Calculated properties

Compound, Symmetry, System, Method, Remark, Direct multiphonon capture cross-section at 300 K (electron capture at charge +1) [cm²]
diamond cubic Si, "Fd-3m, No. 227", "pair made of a substitutional platinum atom and sodium in an interstitial position, net spin 0 μB at charge +1 and 1 μB at charge 0", DD-r²SCAN + one-dimensional multiphonon theory with HSE06 coupling, "the spin is unsure; the carrier changes its orbital on the way; from an extrapolated curve; other routes probably dominate; such values missed their lab check badly, and real capture can be far faster", 5e-22